First-principles data

Within MACE-MPA-0 (machine-learned potential), TiIrSi in P-62m is found to have an E_form of -0.95 eV per atom. GaPbIO₆ in P312 was studied in MACE-MPA-0 (machine-learned potential), where its E_form equals -1.17 eV per atom. NaLiZnTe₂ in P3m1 was studied in HSE, where its E_form equals -0.91 eV per atom. Ba₂CoLiN in P4/mmm was studied in r²SCAN, where its E_form equals -0.20 eV per atom. Ti2SnS3Se3 in P3m1 was studied in LAK (remark: doubtful: it includes the strain energy of another functional's geometry), where its E_form equals -1.01 eV per atom. Within WC, PbPdPt₂O₆ in Cmmm (remark: doubtful: it includes the strain energy of another functional's geometry) is found to have an E_form of -0.66 eV per atom. V3Rh2Pt in P4/mmm was studied in r²SCAN, where its E_form equals -0.47 eV per atom. In6AsSb5 in Pmm2 was studied in GGA-PBEsol, where its E_form equals -0.08 eV per atom.